monoclinic Mg-La-Pt compound Mg₂LaPt₂ in P2/m
functional: optPBE-vdW
electronic DOS in a window of about ±0.4 eV centered on the Fermi energy: 0.540 states/eV per atom

C14 Be₂W in P6₃/mmc, tantalum at the tungsten position, 1 in 12
functional: LDA
electronic DOS in a window of about ±0.4 eV centered on the Fermi energy: 0.269 states/eV per atom

Nb15In in Pm-3m
functional: r²SCAN
electronic DOS in a window of about ±0.4 eV centered on the Fermi energy: 1.050 states/eV per atom

orthorhombic zirconium aluminum carbide Zr₃AlC in Cmcm, hafnium at the zirconium position (15-fold site), 1 in 18
functional: r2SCAN+SOC
electronic DOS in a window of about ±0.4 eV centered on the Fermi energy: 0.634 states/eV per atom

Pt3Ni5GeSi3 in Pm
functional: OFR2
electronic DOS in a window of about ±0.4 eV centered on the Fermi energy: 0.243 states/eV per atom

NiZn6 in Cmcm, neutral Zn vacancy (next to 2 Ni and 9 Zn), 28-atom cell
functional: GGA-PBEsol
electronic DOS in a window of about ±0.4 eV centered on the Fermi energy: 0.314 states/eV per atom

Bi2Te3-type In₂Te₃
functional: HSE
electronic DOS in a window of about ±0.4 eV centered on the Fermi energy: 0.222 states/eV per atom

orthorhombic lanthanum gallium aluminum silicide La₂GaAl₄Si in Amm2
functional: optB88-vdW
remark: doubtful
electronic DOS in a window of about ±0.4 eV centered on the Fermi energy: 0.299 states/eV per atom

L21 MnFe₂Al, molybdenum at the manganese position, 1 in 8
functional: GGA-PBEsol
remark: not the ground state
electronic DOS in a window of about ±0.4 eV centered on the Fermi energy: 0.781 states/eV per atom
spin polarization near EF: 71.03 %
net spin magnetic moment per cell: 15.01 Bohr magnetons
largest on-site spin moment: 2.288 Bohr magnetons

tetragonal Ti-Pt compound Ti₃Pt₅ in P4/mmm, neutral vacant platinum site (next to 5 Pt and 5 Ti), 32-atom cell
functional: GGA-PBEsol
electronic DOS in a window of about ±0.4 eV centered on the Fermi energy: 0.640 states/eV per atom

TaNbV2N4 in P-6m2
functional: OFR2
electronic DOS in a window of about ±0.4 eV centered on the Fermi energy: 0.308 states/eV per atom

Mg14NiSn in P-6m2, neutral Mg vacancy (next to 10 Mg and 2 Sn), 32-atom cell
functional: HISS
electronic DOS in a window of about ±0.4 eV centered on the Fermi energy: 0.310 states/eV per atom

Ti4Rh5Cu in P4/mmm, neutral Cu vacancy, 40-atom cell
functional: optB88-vdW
electronic DOS in a window of about ±0.4 eV centered on the Fermi energy: 0.913 states/eV per atom

orthorhombic Mg-Pt-Pd compound Mg₂PtPd in Cmmm, gold at the platinum position, 12.5% Au
functional: GGA-PBEsol
electronic DOS in a window of about ±0.4 eV centered on the Fermi energy: 0.258 states/eV per atom

Ti3Nb2Al2C3 in R-3m, neutral C interstitial, 40-atom cell
functional: GGA-PBEsol
electronic DOS in a window of about ±0.4 eV centered on the Fermi energy: 0.375 states/eV per atom

monoclinic PdNi₇Ge₂Si₆ in Pm
functional: LDA
electronic DOS in a window of about ±0.4 eV centered on the Fermi energy: 0.302 states/eV per atom

SrNbIr in P4/nmm, Hf substituting for Nb, 1 in 8
functional: HSE
electronic DOS in a window of about ±0.4 eV centered on the Fermi energy: 0.623 states/eV per atom

TiNi6Ge in P4/mmm, neutral Ge vacancy, 32-atom cell
functional: optB88-vdW
electronic DOS in a window of about ±0.4 eV centered on the Fermi energy: 0.844 states/eV per atom

Nb3B4 in C2/m, Ta substituting for Nb (7-fold site), 1 in 15
functional: optB88-vdW
electronic DOS in a window of about ±0.4 eV centered on the Fermi energy: 0.302 states/eV per atom

monoclinic Ca-Mg-Al compound Ca₃Mg₂Al in P2/m, neutral vacant magnesium site (next to 8 Ca and 6 Mg), 48-atom cell
functional: r²SCAN
electronic DOS in a window of about ±0.4 eV centered on the Fermi energy: 0.654 states/eV per atom

TaS2 in R-3m
functional: HSE06+D3(BJ)
electronic DOS in a window of about ±0.4 eV centered on the Fermi energy: 0.367 states/eV per atom

BiIn2Sb3Te9 in P1, neutral F interstitial, 30-atom cell
functional: HSE06+D3(BJ)
electronic DOS in a window of about ±0.4 eV centered on the Fermi energy: 0.253 states/eV per atom

TaW6Al in P4/mmm
functional: GGA-PBEsol
electronic DOS in a window of about ±0.4 eV centered on the Fermi energy: 0.695 states/eV per atom

Ta4GaTeSe3S4 in R3m
functional: HSE
electronic DOS in a window of about ±0.4 eV centered on the Fermi energy: 0.222 states/eV per atom